Compound  Symmetry  System  Theory  Remark  Result
scheelite-type barium tungstate  -  Ag_W center, 1 of 4 replaced  r²SCAN  doubtful  ΔE_sub 14.8 eV
KIBr2  R-3m, no. 166  -  r²SCAN  -  a 5.231 Å; c 24.65 Å
K2CdSiTe4  -  thin film exposing the (100) face, thickness ≈ 13 Å, indices referred to the ordered cell, Se substituted for the outermost Te  HSE  -  IP 5.8 eV
VPt3S2Se6  Pm, no. 6  nanosheet, layer number N = 1  r²SCAN+D3(BJ)  doubtful: it includes the strain energy of another functional's geometry  E_form -0.4 eV per atom
VCrB2  Amm2, no. 38  -  rMS-RPBEl  -  density of states N(E) averaged over approximately EF ± 0.4 eV 0.500 states/eV per atom
Hf2Zr2NbN5(010) slab  Imm2, no. 44  6.8 Å thin film  GGA-PBEsol  -  ⟨dNN⟩ 2.171 Å; separation of the film's two opposite outermost atomic planes 4.721 Å; shortest nearest-neighbor distance 2.021 Å
Pd16Al15Ir  R3, no. 146  -  HISS  -  density of states N(E) averaged over approximately EF ± 0.4 eV 0.301 states/eV per atom
AlSeI  C2/m, no. 12  As_Se center, 1 of 12 replaced  r²SCAN+D3(BJ)  doubtful  M_tot per cell 0.333 μ_B; maximum local spin moment 0.058 μ_B
HgZnS2  -  (110) film, about 8 Å thick (on the ordered crystal's own axes), with Te for the outermost S  N12-SX  -  IP 5.7 eV
Ba2AuO2Br(11-20) slab  R-3m, no. 166  8.6 Å thin film  SevenNet-l3i5 (machine-learned potential)  -  surface formation energy 0.4 J m-2
NiCu2In  P4/mmm, no. 123  Sn_In center, 1 of 8 replaced  MS-B86bl  -  density of states N(E) averaged over approximately EF ± 0.4 eV 0.449 states/eV per atom
ordered Cd0.75Hg0.25Se0.75Te0.25  P3m1, no. 156  Sb_Cd center (site 1 of 3), 16.7% Sb doping  HSE  -  theoretical E_LUMO − E_HOMO 0.000 eV